Task: estimate the r2SCAN result for a neutral Al vacancy (V_Al) in alpha-Al2O3.
Answer: net magnetic moment of the vacancy supercell relative to the pristine supercell 3 Bohr magnetons

Task: estimate the r2SCAN+U result for a neutral vanadium vacancy (Vac_V) in IrO5V (Pnma, #62).
Answer: net magnetic moment of the vacancy supercell relative to the pristine supercell 1.88 Bohr magnetons